Computed values

orthorhombic Ni3InAs in Pbcm; r2SCAN; ΔE_f: -0.21 eV per atom
monoclinic Y6C3I7 in Cm; PBE; ΔE_f: -1.05 eV per atom
monoclinic lithium aluminum molybdate in P2; r2SCAN; ΔE_f: -2.39 eV per atom
hexagonal ThPtP in P-6m2; r2SCAN; ΔE_f: -1.49 eV per atom
Li3(CN2)(N3) in Cmme; r2SCAN; ΔE_f: -0.46 eV per atom
cubic LuIrH3 in Pm-3m; r2SCAN; ΔE_f: -0.46 eV per atom
trigonal Li3LaSb2 in P-3m1; r2SCAN; ΔE_f: -1.03 eV per atom
triclinic OsSi4P4 in P1; r2SCAN; ΔE_f: -0.38 eV per atom
tetragonal TaNb5Te4 in P4/mmm; r2SCAN+rVV10; ΔE_f: -0.40 eV per atom
orthorhombic PrPd2Hg4Tl3 in Amm2; PBEsol; ΔE_f: -0.25 eV per atom
triclinic NaGeI3 in P1; r2SCAN+rVV10; ΔE_f: -0.73 eV per atom
tetragonal ThBe2Ge2 in I4/mmm; r2SCAN; ΔE_f: -0.34 eV per atom